DFT results

r2SCAN+rVV10 with HSE06 band edges run on MoSe2(0001) covered by SrY2O4(100) finished: E_v(film) - E_v(substrate) = 0.0535 eV, E_c(film) - E_c(substrate) = 3.95 eV
r2SCAN+rVV10 with HSE06 band edges run on Ba2TiO4(001) covered by MgI2(01-11) finished: E_v(film) - E_v(substrate) = 1.15 eV, E_c(film) - E_c(substrate) = -0.476 eV
r2SCAN+rVV10 with HSE06 band edges run on ZnSnF6(11-20) covered by ZrSiO4(110) finished: E_v(film) - E_v(substrate) = 1.57 eV, E_c(film) - E_c(substrate) = 1.73 eV
r2SCAN+rVV10 with HSE06 band edges run on P42/mnm RuIn3(101) on Fd-3m Ge(110) finished: E_v(film) - E_v(substrate) = -0.293 eV, E_c(film) - E_c(substrate) = -0.405 eV
r2SCAN+rVV10 with HSE06 band edges run on BaAu2O4(112) covered by RuSi(110) finished: E_v(film) - E_v(substrate) = 1.87 eV, E_c(film) - E_c(substrate) = -0.437 eV
r2SCAN+rVV10 with HSE06 band edges run on P42/nmc ZrO2(001) on R-3m CdCN2(01-12), fit 2 finished: E_v(film) - E_v(substrate) = -2.12 eV, E_c(film) - E_c(substrate) = -0.0286 eV
r2SCAN+rVV10 with HSE06 band edges run on NaRhO2(10-14) covered by PbTe(100) finished: E_v(film) - E_v(substrate) = 0.449 eV, E_c(film) - E_c(substrate) = -2.41 eV
r2SCAN+rVV10 with HSE06 band edges run on P-42m AgIn5Se8(001) on F-43m GaAs(100), fit 2 finished: E_v(film) - E_v(substrate) = -1.61 eV, E_c(film) - E_c(substrate) = -1.73 eV
r2SCAN+rVV10 with HSE06 band edges run on Fd-3m La2Hf2O7(110) on F-43m ErNiSb(110) (remark: 4f levels left out) finished: E_v(film) - E_v(substrate) = -4.58 eV, E_c(film) - E_c(substrate) = 0.924 eV
r2SCAN+rVV10 with HSE06 band edges run on NaLuS2(0001) covered by AlInN2(110) [wurtzite (10-10)], coincidence cell 2 finished: E_v(film) - E_v(substrate) = -0.495 eV, E_c(film) - E_c(substrate) = -1.23 eV
r2SCAN+rVV10 with HSE06 band edges run on V2O5(001) covered by BaS3(100) finished: E_v(film) - E_v(substrate) = 1.65 eV, E_c(film) - E_c(substrate) = 1.27 eV
r2SCAN+rVV10 with HSE06 band edges run on Si(110) covered by Li2AgSb(110) finished: E_v(film) - E_v(substrate) = 0.608 eV, E_c(film) - E_c(substrate) = 0.157 eV
r2SCAN+rVV10 with HSE06 band edges run on Zn2SnO4(101) [spinel (111)] covered by Na2PtO2(011) finished: E_v(film) - E_v(substrate) = 1.61 eV, E_c(film) - E_c(substrate) = 1.98 eV
r2SCAN+rVV10 with HSE06 band edges run on ZnSnP2(110) covered by InGaSb2(100) [zincblende (110)] finished: E_v(film) - E_v(substrate) = 0.509 eV, E_c(film) - E_c(substrate) = -1.10 eV
r2SCAN+rVV10 with HSE06 band edges run on ThOTe(001) covered by YNiSb(100) finished: E_v(film) - E_v(substrate) = 0.940 eV, E_c(film) - E_c(substrate) = 0.800 eV
r2SCAN+rVV10 with HSE06 band edges run on CuSbS2(001) covered by ZnGa2O4(100) finished: E_v(film) - E_v(substrate) = -2.98 eV, E_c(film) - E_c(substrate) = -0.196 eV
r2SCAN+rVV10 with HSE06 band edges run on Pm-3m BaZrO3(110) on I-42d SiO2(100) finished: E_v(film) - E_v(substrate) = 1.85 eV, E_c(film) - E_c(substrate) = -1.30 eV
r2SCAN+rVV10 with HSE06 band edges run on P-4m2 AlInP2(112) [zincblende (110)] on I-42d CuInSe2(110), fit 2 finished: E_v(film) - E_v(substrate) = -0.434 eV, E_c(film) - E_c(substrate) = 1.01 eV
r2SCAN+rVV10 with HSE06 band edges run on hexagonal Si3N4(11-20) covered by KAuO2(011) finished: E_v(film) - E_v(substrate) = 1.64 eV, E_c(film) - E_c(substrate) = -1.25 eV
r2SCAN+rVV10 with HSE06 band edges run on Pnnm RuP2(010) on R-3c Ga2O3(0001) finished: E_v(film) - E_v(substrate) = 1.01 eV, E_c(film) - E_c(substrate) = -2.58 eV
r2SCAN+rVV10 with HSE06 band edges run on GaO2H(100) covered by Cs2HgO2(001) finished: E_v(film) - E_v(substrate) = 4.32 eV, E_c(film) - E_c(substrate) = 2.20 eV
r2SCAN+rVV10 with HSE06 band edges run on Fm-3m YN(100) on I-4 Cu2ZnSnS4(001) finished: E_v(film) - E_v(substrate) = 0.219 eV, E_c(film) - E_c(substrate) = -0.0461 eV
r2SCAN+rVV10 with HSE06 band edges run on tetragonal BaTiO3(110) covered by SiGe(110) finished: E_v(film) - E_v(substrate) = 3.24 eV, E_c(film) - E_c(substrate) = 0.960 eV
r2SCAN+rVV10 with HSE06 band edges run on P-43m Cu3NbS4(100) on I-42m Cu2HgGeS4(001) finished: E_v(film) - E_v(substrate) = -0.691 eV, E_c(film) - E_c(substrate) = 0.804 eV
r2SCAN+rVV10 with HSE06 band edges run on R-3m KLaS2(10-11) on I-42d CuInS2(110) finished: E_v(film) - E_v(substrate) = -1.16 eV, E_c(film) - E_c(substrate) = 1.10 eV
r2SCAN+rVV10 with HSE06 band edges run on Si(111) covered by Sm2O2Te(101) (remark: 4f levels left out) finished: E_v(film) - E_v(substrate) = -0.160 eV, E_c(film) - E_c(substrate) = 0.750 eV
r2SCAN+rVV10 with HSE06 band edges run on MgTe2O5(001) covered by Ar(100), coincidence cell 2 finished: E_v(film) - E_v(substrate) = -5.84 eV, E_c(film) - E_c(substrate) = 1.30 eV
r2SCAN+rVV10 with HSE06 band edges run on Zr3GeO8(103) covered by Cu2MgSiS4(010) finished: E_v(film) - E_v(substrate) = 2.69 eV, E_c(film) - E_c(substrate) = 0.0775 eV
r2SCAN+rVV10 with HSE06 band edges run on Si(100) covered by AgInSe2(103), coincidence cell 2 finished: E_v(film) - E_v(substrate) = -0.340 eV, E_c(film) - E_c(substrate) = -0.573 eV
r2SCAN+rVV10 with HSE06 band edges run on SrSiO3(11-1) covered by ScNiSb(110) finished: E_v(film) - E_v(substrate) = 4.71 eV, E_c(film) - E_c(substrate) = -1.39 eV
r2SCAN+rVV10 with HSE06 band edges run on Rb2S5(001) covered by GaP(110) finished: E_v(film) - E_v(substrate) = 0.722 eV, E_c(film) - E_c(substrate) = 0.178 eV
r2SCAN+rVV10 with HSE06 band edges run on LaGaO3(100) covered by CoF2(100) finished: E_v(film) - E_v(substrate) = 0.719 eV, E_c(film) - E_c(substrate) = 0.182 eV